First-principles data

| crystal | symmetry | system | theory | remark | result |
|---|---|---|---|---|---|
| L12 CoPt$_3$ | - | Ga$_{Pt}$ defect, substituted fraction x = 1/24 | DFT (r2SCAN) | doubtful | M$_{tot}$ per cell 23.58 μB |
| rhombohedral B$_2$Ba$_2$MgO$_6$ | R-3m, No. 166 | Cl$_{O}$ defect, substituted fraction x = 1/24 | PBEsol+D3(BJ) | - | M$_{tot}$ per cell 1 μB; highest spin moment of any atom 0.141 μB |